Computed values

Compound & Symmetry & Case & Functional & Remark & Result \\
\hline
HfZrNb2N4 & No. 156 & - & PBEsol+DMFT & - & maximum PM-phase persistent d-shell moment 0.090 μ_B; maximum short-time (τ = 0) d-shell moment 1.680 μ_B; quasiparticle mass renormalization 1.049 \\
NbPt2SSe5 & No. 156 & - & PBEsol+DMFT & - & maximum PM-phase persistent d-shell moment 0.323 μ_B; maximum short-time (τ = 0) d-shell moment 1.718 μ_B; quasiparticle mass renormalization 1.188 \\
Mn2SeTe & No. 156 & on the lattice of Cd2SeTe & PBEsol+DMFT & - & maximum PM-phase persistent d-shell moment 4.871 μ_B; maximum short-time (τ = 0) d-shell moment 4.884 μ_B \\
ZrCrSb & No. 62 & +1.6% uniaxial strain along [010], other dimensions held & PBEsol+DMFT & - & maximum PM-phase persistent d-shell moment 3.657 μ_B; maximum short-time (τ = 0) d-shell moment 3.879 μ_B \\
lead iron tantalate & No. 25 & +1% uniaxial strain along [001] & PBEsol+DMFT & not the ground state & maximum PM-phase persistent d-shell moment 4.676 μ_B; maximum short-time (τ = 0) d-shell moment 4.706 μ_B \\
NbWSi2C4 & No. 156 & - & PBEsol+DMFT & - & maximum PM-phase persistent d-shell moment 0.064 μ_B; maximum short-time (τ = 0) d-shell moment 1.629 μ_B; quasiparticle mass renormalization 1.023 \\
CrCo2Ge & No. 123 & -0.8% biaxial strain in the (110) plane & PBEsol+DMFT & - & maximum PM-phase persistent d-shell moment 2.908 μ_B; maximum short-time (τ = 0) d-shell moment 3.292 μ_B \\
Fe4Co2SiGe & No. 115 & - & PBEsol+DMFT & - & maximum PM-phase persistent d-shell moment 2.480 μ_B; maximum short-time (τ = 0) d-shell moment 2.699 μ_B \\
Co6NiGe2Si2 & No. 156 & - & PBEsol+DMFT & - & maximum PM-phase persistent d-shell moment 0.817 μ_B; maximum short-time (τ = 0) d-shell moment 1.587 μ_B; quasiparticle mass renormalization 1.756 \\
NbNi7 & No. 225 & - & PBEsol+DMFT & - & maximum PM-phase persistent d-shell moment 0.356 μ_B; maximum short-time (τ = 0) d-shell moment 1.743 μ_B; quasiparticle mass renormalization 1.778 \\
Hf2TiNiSi4 & No. 25 & - & PBEsol+DMFT & - & maximum PM-phase persistent d-shell moment 0.145 μ_B; maximum short-time (τ = 0) d-shell moment 1.639 μ_B; quasiparticle mass renormalization 1.092 \\
Mg2Ti3GaO8 & No. 166 & on the lattice of Mg2Al3GaO8 & PBEsol+DMFT & - & maximum PM-phase persistent d-shell moment 0.368 μ_B; maximum short-time (τ = 0) d-shell moment 1.352 μ_B; quasiparticle mass renormalization 1.677 \\